First-principles data

* PdInSn [P3m1]: PBE length of lattice vector a 3.430 Å, c 6.510 Å